Formula & Symmetry & Functional & Phonon-limited resistivity at 300 K [μΩ cm] & experiment \\
\hline
tetragonal NbSiP & P4/nmm & DFT-r2SCAN & 50.1 & - \\
ThBi2 & P4/nmm & DFT-PBEsol & 17.1 & - \\
La2Ir2I & P-6m2 & DFT-PBEsol & 130.5 & - \\
tetragonal SnRh$_2$Lu & I4/mmm & DFT-PBEsol & 12.7 & - \\
tetragonal CuScH & P4/nmm & DFT-r2SCAN & 15.8 & - \\
cubic Co$_2$LiSi & Fm-3m & DFT-r2SCAN & 3.6 & - \\
hexagonal ZnCuSr$_2$Si$_2$ & P-6m2 & DFT-PBEsol & 18.7 & - \\
tetragonal SnPbMg$_2$Ba & P4/nmm & DFT-r2SCAN & 25.5 & - \\
Na2Cd2SnAs & P4mm & DFT-r2SCAN & 31.4 & - \\
tetragonal NiLiH$_2$ & P4/mmm & DFT-r2SCAN & 5.8 & - \\
hexagonal Ni$_2$Ac$_2$Cl & P-6m2 & DFT-PBEsol & 68.5 & - \\
tetragonal Be$_3$Ni$_5$H & P4/mmm & DFT-r2SCAN & 7.1 & - \\
tetragonal In$_2$HgLu & P4/mmm & DFT-r2SCAN & 12.3 & - \\
LuGa3 & Pm-3m & DFT-PBEsol & 11.6 & resistivity = 11.2 μΩ cm (AuCu3 type, single crystal, 300 K, four-probe dc) \\
trigonal Y$_3$GePo$_2$ & P-3m1 & DFT-r2SCAN & 38.0 & - \\
cubic PdIrLu$_2$ & Fm-3m & DFT-r2SCAN & 5.8 & - \\